Simulation summary

Within optB86b-vdW, a (110) slab of Ta2N (ditantalum nitride) in I41/amd (6.2 Å thick) is found to have a density of states N(E) averaged over approximately EF ± 0.2 eV of 0.840 states/eV per atom.
Within MACE-MPA-0 (machine-learned potential), a neutral V_In center in damiaoite (PtIn2) (In-rich limit, 24-atom supercell) is found to have a formation energy E_f of 1.81 eV.